Calculated properties

| Crystal | Symmetry | System | Method | Remark | Result |
|---|---|---|---|---|---|
| PtNiCu2 | I-4m2 | - | PBEsol+DMFT | - | long-time d-shell moment in the paramagnet (maximum over sites) 0.353 μ_B; maximum equal-time d-shell moment 1.022 μ_B |
| TaV2Ga | P4/mmm | - | PBEsol+DMFT | - | long-time d-shell moment in the paramagnet (maximum over sites) 0.267 μ_B; maximum equal-time d-shell moment 1.919 μ_B |
| CuFeGa$_{2}$Hf$_{2}$Ir$_{2}$ | P-4m2 | - | PBEsol+DMFT | - | long-time d-shell moment in the paramagnet (maximum over sites) 0.725 μ_B; maximum equal-time d-shell moment 1.815 μ_B |
| cubic quadruple perovskite LaMn$_{7}$O$_{12}$ | - | substitutional Ge impurity at the Mn site ($\mathrm{Ge_{Mn}}$) (4-fold site), 1 out of 14 | PBEsol+DMFT | - | long-time d-shell moment in the paramagnet (maximum over sites) 3.978 μ_B; maximum equal-time d-shell moment 4.093 μ_B |
| CuLa$_{2}$NiO$_{6}$ | R-3 | (11-20)-oriented surface, 5.4 Å slab | PBEsol+DMFT | - | long-time d-shell moment in the paramagnet (maximum over sites) 0.893 μ_B; maximum equal-time d-shell moment 1.360 μ_B; quasiparticle mass enhancement 3.696 |
| kagome metal potassium vanadium antimonide | - | substitutional Bi impurity at the Sb site ($\mathrm{Bi_{Sb}}$) (6-fold site), 1 out of 15 | PBEsol+DMFT | - | long-time d-shell moment in the paramagnet (maximum over sites) 0.369 μ_B; maximum equal-time d-shell moment 1.925 μ_B |
| VNbW2O10 | P4mm | neutral O vacancy (next to 1 V and 1 W), 28-atom cell | PBEsol+DMFT | - | long-time d-shell moment in the paramagnet (maximum over sites) 2.787 μ_B; maximum equal-time d-shell moment 2.922 μ_B |
| HfMn$_{2}$Pt$_{9}$ | P4/mmm | substitutional Ag impurity at the Pt site ($\mathrm{Ag_{Pt}}$) (site 4 of 4), dopant: Ag, 11.1% | PBEsol+DMFT | - | long-time d-shell moment in the paramagnet (maximum over sites) 4.056 μ_B; maximum equal-time d-shell moment 4.148 μ_B |
| AsLaORu | P4/nmm | (100)-oriented surface, 4.1 Å slab | PBEsol+DMFT | - | long-time d-shell moment in the paramagnet (maximum over sites) 0.279 μ_B; maximum equal-time d-shell moment 1.526 μ_B |
| BiNbO4 | P-1 | Cu substituting for Bi (7-fold site), 1 in 4 | PBEsol+DMFT | - | long-time d-shell moment in the paramagnet (maximum over sites) 0.022 μ_B; maximum equal-time d-shell moment 0.818 μ_B |
| Co$_{2}$Mn | Cmcm | - | PBEsol+DMFT | - | long-time d-shell moment in the paramagnet (maximum over sites) 0.513 μ_B; maximum equal-time d-shell moment 2.145 μ_B; quasiparticle mass enhancement 1.586 |
| Cu$_{3}$NbS$_{2}$Te$_{2}$ | Cmm2 | - | PBEsol+DMFT | - | long-time d-shell moment in the paramagnet (maximum over sites) 0.000 μ_B; maximum equal-time d-shell moment 1.702 μ_B |
| CuSeO4 | C2/c | neutral Se vacancy, 36-atom cell | PBEsol+DMFT | - | long-time d-shell moment in the paramagnet (maximum over sites) 0.860 μ_B; maximum equal-time d-shell moment 0.943 μ_B |
| Fe$_{2}$PbSn$_{2}$V | Cmmm | - | PBEsol+DMFT | - | long-time d-shell moment in the paramagnet (maximum over sites) 1.907 μ_B; maximum equal-time d-shell moment 2.364 μ_B |
| Co$_{5}$Ge$_{3}$ | P6$_{3}$/mcm | - | PBEsol+DMFT | - | long-time d-shell moment in the paramagnet (maximum over sites) 0.430 μ_B; maximum equal-time d-shell moment 1.440 μ_B |
| MnPZr | Pnma | - | PBEsol+DMFT | - | long-time d-shell moment in the paramagnet (maximum over sites) 1.635 μ_B; maximum equal-time d-shell moment 2.437 μ_B |
| Co$_{3}$CuNb$_{2}$ | R-3m | neutral Co-on-Nb antisite ($\mathrm{Co_{Nb}}$), 24-atom supercell | PBEsol+DMFT | - | long-time d-shell moment in the paramagnet (maximum over sites) 0.825 μ_B; maximum equal-time d-shell moment 1.769 μ_B |
| C$_{3}$SiTiW | P3m1 | - | PBEsol+DMFT | - | long-time d-shell moment in the paramagnet (maximum over sites) 0.096 μ_B; maximum equal-time d-shell moment 1.468 μ_B; quasiparticle mass enhancement 1.045 |
| manganese gallium oxide | I-4 | - | PBEsol+DMFT | - | long-time d-shell moment in the paramagnet (maximum over sites) 4.835 μ_B; maximum equal-time d-shell moment 4.852 μ_B |
| Al$_{2}$FeHf$_{2}$Ir$_{2}$Mn | P-4m2 | substitutional vanadium impurity at the Mn site, 1 out of 4 | PBEsol+DMFT | - | long-time d-shell moment in the paramagnet (maximum over sites) 2.606 μ_B; maximum equal-time d-shell moment 2.935 μ_B |
| AgO$_{2}$Pd | P2/m | (001)-oriented surface, 19.6 Å slab | PBEsol+DMFT | - | long-time d-shell moment in the paramagnet (maximum over sites) 0.517 μ_B; maximum equal-time d-shell moment 1.175 μ_B; quasiparticle mass enhancement 1.619 |
| CN$_{2}$Ti$_{2}$V | I4mm | neutral N-site vacancy ($\mathrm{v_{N}}$) (next to 5 Ti and 1 V), 30-atom supercell | PBEsol+DMFT | - | long-time d-shell moment in the paramagnet (maximum over sites) 0.584 μ_B; maximum equal-time d-shell moment 1.883 μ_B |
| CaMgTi2O6 | R3 | - | PBEsol+DMFT | - | long-time d-shell moment in the paramagnet (maximum over sites) 0.000 μ_B; maximum equal-time d-shell moment 1.172 μ_B |
| CaO$_{5}$V$_{2}$ | Pmmn | - | PBEsol+DMFT | - | long-time d-shell moment in the paramagnet (maximum over sites) 0.990 μ_B; maximum equal-time d-shell moment 1.577 μ_B |
| Hf6TiMnPd4 | I4mm | - | PBEsol+DMFT | not the ground state | long-time d-shell moment in the paramagnet (maximum over sites) 3.351 μ_B; maximum equal-time d-shell moment 3.562 μ_B |
| CaMnSb$_{2}$ | P4/nmm | neutral Mn-on-Sb antisite ($\mathrm{Mn_{Sb}}$) (4-fold site), 32-atom supercell | PBEsol+DMFT | not the ground state | long-time d-shell moment in the paramagnet (maximum over sites) 3.933 μ_B; maximum equal-time d-shell moment 3.985 μ_B |
| C$_{2}$Nb$_{4}$SnZn | P-6m2 | - | PBEsol+DMFT | - | long-time d-shell moment in the paramagnet (maximum over sites) 0.049 μ_B; maximum equal-time d-shell moment 1.713 μ_B; quasiparticle mass enhancement 1.081 |
| CoPt | R3m | - | PBEsol+DMFT | - | long-time d-shell moment in the paramagnet (maximum over sites) 1.335 μ_B; maximum equal-time d-shell moment 1.792 μ_B |
| Ag$_{2}$Al$_{3}$Ni | P-6m2 | neutral Ni-site vacancy ($\mathrm{V_{Ni}}$), 24-atom supercell | PBEsol+DMFT | - | long-time d-shell moment in the paramagnet (maximum over sites) 0.036 μ_B; maximum equal-time d-shell moment 0.934 μ_B |
| Sr2NbO4 | I4/mmm | - | PBEsol+DMFT | - | long-time d-shell moment in the paramagnet (maximum over sites) 0.374 μ_B; maximum equal-time d-shell moment 1.493 μ_B |
| Pt$_{2}$RuSc$_{3}$ | P4/mmm | (110)-oriented surface, 7.0 Å slab | PBEsol+DMFT | - | long-time d-shell moment in the paramagnet (maximum over sites) 0.103 μ_B; maximum equal-time d-shell moment 1.443 μ_B; quasiparticle mass enhancement 1.036 |
| MnCoGe | Pnma | (001) surface, 3.5 Å film | PBEsol+DMFT | - | long-time d-shell moment in the paramagnet (maximum over sites) 3.451 μ_B; maximum equal-time d-shell moment 3.624 μ_B |